Computed values

formula & space group & case & method & calculated electronic band gap [eV] \\
\hline
TaWMo & P3m1 & (11-20) surface, 6.8 Å film & GGA-PBEsol & 0.0 \\